First-principles data

Al3GaO6 (Pm, no. 6), (001) biaxial strain, ε = +0.8%; DFT (PBEsol); unit cell dimension a 5.337 Å; unit-cell parameter b 3.081 Å; c 6.081 Å; mass density 4.284 g/cm3; average nearest-neighbor distance 1.887 Å; minimum first-shell coordination distance d_min of O 1.742 Å
Mg2ZnO3 (Pmmm), at 4.5 GPa; DFT (PBEsol); frequency of the lowest Γ-point optical mode (negative values denote imaginary frequencies) 129.2 cm-1; mean high-frequency relative permittivity 3.784; long-wavelength refractive index n∞ averaged over polarisation directions 1.945
GaIn3Se2Te2, ultrathin sheet, -1% in-plane uniaxial strain perpendicular to the shortest lattice vector; PBE+D3 (remark: doubtful); VBM depth below vacuum 5.59 eV
IrPt (R-3m, no. 166); DFT (PBEsol); density of states N(E) averaged over approximately EF ± 0.2 eV 1.302 states/eV per atom; mean magnitude of the group velocity on the Fermi surface 4.908 10⁵ m/s
SiGe3N4O2 (P1), +1.6% uniaxial strain along [010]; PBE0@PBE; calculated Eg 5.23 eV
TaMoN2 (Imm2); MACE-MPA-0 (machine-learned potential); VRH shear modulus G 160.4 GPa; Hill Young's modulus EH 423.8 GPa; ν (Hill average) 0.321; polycrystalline longitudinal elastic wave velocity vl 7.098 km s⁻¹; aggregate shear-wave velocity VS 3.645 km s⁻¹; θD^el 555.3 K
La2Ni5Cu5 (Amm2); PET-OMat-S (machine-learned potential); bulk modulus 116 GPa
MgScCH (P4/mmm, no. 123); DFT (PBEsol); mass density 2.981 g/cm3; average nearest-neighbor distance 2.154 Å; unit cell dimension a 3.262 Å; c 4.308 Å; mean Sc-site bond distance (CN = 6) 2.256 Å
GaIn3SSe3 (P3m1, no. 156), P = 2 GPa; PBE+D3(BJ) (remark: without LO-TO splitting); highest Γ-point phonon frequency 284 cm-1
Ag3AuO6V2 (Pc, no. 7); PBE+U; highest spin magnetic moment among all atomic sites 1.090 μ_B
O8Si3Sn (C2, no. 5); DFT (PBE); atomic volume 16.4 A^3/atom
B4CoFePt2 (Pm, no. 6), (100) biaxial strain, ε = +1.6%; DFT-LDA; elastic strain energy 4.944 meV/atom; mean in-plane normal stress in the tension-positive convention 5.233 GPa